Simulation summary

compound & space group & case & method & remark & result \\
\hline
cubic Co$_{3}$GaC & Pm$\bar{3}$m & - & HSE06 hybrid DFT & - & electronic density of states near the Fermi level (within about 0.4 eV) 0.326 states/eV per atom \\
LaY2In6 & P6/mmm & (10-10) surface, 22.1 Å film & MS-PBEl & doubtful: it includes the strain energy of another functional's geometry & surface formation energy 0.69 J/m² \\